DFT results

compound & case & theory & remark & isotropic hyperfine parameter a for ²⁷Al [MHz] & axial part b of the aluminum-27 hyperfine interaction (A∥ = A_iso + 2b) [MHz] \\
\hline
aluminum nitride & V(Al)-O(N), charge 0, spin 1, about Cs symmetry, nucleus: Al with 4 N at 1.82 to 1.92 Å, 3.14 Å from the atom with the most spin, mean of 2 alike & PBEsol on HSE06 geometries & the isotropic part lacks core polarization & -6.14 & -0.34 \\
theta-aluminium oxide & V(O)-V(Al), charge +1, spin 1, on the Al site with 4 O at a mean 1.77 Å and the O site with 3 Al at a mean 1.83 Å, about C1 symmetry, nucleus: Al with 4 O at 1.76 to 1.79 Å, 6.04 Å from the atom with the most spin & HSE & the isotropic part lacks core polarization & -7.83 & 0.42 \\